Simulation summary

Formula  System  Theory  Length of the longest Ta-Br bond within the adsorbed species [Å]
TaBr$_5$ on Al-terminated Al$_3$Ta(110) with a preadsorbed CH$_3$CH(CH$_2$)CH$_3$ density of 3.6 × 10¹⁴ cm⁻²  1.4 nm² cell  rev-vdW-DF2  2.50